First-principles data

optB86b-vdW predicts that YScNb2O8 (P2) (remark: doubtful: the cell and its end members may not have kept one structure) has a ΔH_mix relative to ScNbO4 (P2/c) and YNbO4 (P2/c) of 26.02 meV per atom.